Computed values

According to PET-OMat-S (machine-learned potential), a (010)-oriented surface of RuCoNi in P2₁/m (6.4 Å slab) has a surface energy per unit area of 2.48 J/m2.
According to PET-OMAD-S (machine-learned potential), a (010)-oriented surface of FeB-type LaSi (7.9 Å slab) has a surface energy per unit area of 0.85 J/m2.
At the HSE06@PBE level, a 2D slab of ZnSnBr₆ in R3 (N = 3 layers) (remark: doubtful) shows a valence band maximum below the vacuum level of 7.92 eV.
According to DFT (PBEsol), InP in I-4m2 (under +2% of biaxial strain in the (001) plane) has a unit-cell parameter a of 4.233 angstrom and a c of 5.762 angstrom.
According to rVV10, CoSBr in Pmmn has an average DOS within approximately ±0.2 eV of the Fermi level of 0.274 states/eV per atom.
According to DFT (PBE), a sheet of ZrSnS2Se2 (remark: doubtful) has a work function Φ of 5.93 eV.
At the DFT (PBEsol) level, NbVC in P2₁/m shows an average DOS within approximately ±0.2 eV of the Fermi level of 0.594 states/eV per atom.
According to vdW-DF-C09, Sr₄HfZrTi₂O₁₂ in I4/mmm has a conduction-band effective mass of 0.61 m_0.
At the DFT (PBE) level, Co substituting for Mn (3-fold site) in Mn2RuPtP2 in Pmn21 (25% Co) shows an average DOS within approximately ±0.4 eV of the Fermi level of 0.498 states/eV per atom, a spin polarization near the Fermi level of -23.47 %, a net magnetic moment of the simulation cell (spin only) of 10.12 Bohr magnetons and a largest atomic spin magnetic moment of 3.071 Bohr magnetons.
According to PW91, neutral Hf on the Ti site (HfTi) in Hf₂ZrTiO₈ in I4̄ (48-atom supercell, referenced to the pure elements) (remark: doubtful: it includes the strain energy of another functional's geometry) has a defect formation energy of -0.83 eV.
At the r2SCAN meta-GGA level, the (001) surface of NaMgF3 in Pnma (10.7 Å film) shows a valence band maximum below the vacuum level of 8.42 eV.
According to HSE06@PBE, InSe in R3m has a calculated electronic band gap of 0.89 eV. Experimentally, it has a band gap of 1.25 eV (γ, single crystal, 298 K, PL peak energy, exfoliated multilayer flake about 20 nm thick, photoluminescence).